Computed values

With r2SCAN, we obtain for tetragonal Mg2NbPd3 (P4/mmm) a density of states N(E) averaged over approximately EF ± 0.2 eV of 0.381 states/eV per atom. With PET-OMAD-S+D3(BJ) (machine-learned potential), we obtain for an I substitutional on Te (next to 2 Cd and 2 Zn) in orthorhombic Cd3ZnS2Te2 (Pmm2) (1 out of 8) an energy of substitution of -0.24 eV. With r2SCAN, we obtain for a W substitutional on Sr (site 1 of 2) in trigonal LiSr3Ru2O9 (P-3) (1 out of 9) (remark: doubtful: the cell's symmetry or starting geometry may have kept it from a lower structure) a ⟨d⟩ from the doped site to its 12 NNs of 2.567 angstrom. With MACE-MPA-0 (machine-learned potential), we obtain for monoclinic Hg2Zn4S2Te3Se (Cm) a maximum zone-centre vibrational frequency of the computational cell of 274.8 cm⁻¹ and an energy relative to the composition-weighted average of HgZn2SSe2 and HgZn2STe2 in their P3m1 forms of 3.495 meV per atom. Calculations on a neutral Br-site vacancy in tetragonal Rb2MgCl2Br2 (I4/mmm) (35-atom cell, μi = μi(pure element)) with PBEsol+D3 (remark: doubtful: it includes the strain energy of another functional's geometry) yield a defect formation energy of 4.92 eV. With PBEsol, we obtain for a Hf substitutional on Ca (next to 3 Ba, 1 Ca and 4 Sr) in rhombohedral Ba2Sr2Ca3 (R-3m) (1 out of 12) a density of states N(E) averaged over approximately EF ± 0.4 eV of 1.474 states/eV per atom. With PBEsol, we obtain for Fe4PdNi5 (Pmmm) a vL (polycrystal) of 6.039 km s⁻¹, a polycrystalline shear wave velocity of 3.180 km s⁻¹ and a Debye characteristic temperature from elastic data of 472.9 K. With rVV10, we obtain for a sheet of Ga2TeS (C2/m) (1 layer) a reciprocal of the direction-averaged inverse hole effective mass of 2.894 m0. Calculations on a neutral Br vacancy (site 1 of 2) in CsCuBr3 (I4/mmm) (30-atom cell) with r2SCAN+D4 yield a maximum site-projected spin moment of 0.290 Bohr magnetons. Calculations on a (10-10) slab of hexagonal YbZnSn (P6_3mc) (d_slab = 4.0 Å) with SOGGA (remark: doubtful: it includes the strain energy of another functional's geometry) yield a γ_surf of 1.20 J/m^2. With PET-OMat-S (machine-learned potential), we obtain for a (100) slab of tetragonal Cr2As (P4/nmm) (d_slab = 7.0 Å) a γ_surf of 1.56 J/m^2. Calculations on a neutral Ag-site vacancy in rhombohedral Mg4Ag3 (R-3) (in the silver-rich limit, using a cell of 28 atoms) with LDA (remark: doubtful: it includes the strain energy of another functional's geometry) yield a defect formation energy of 0.92 eV.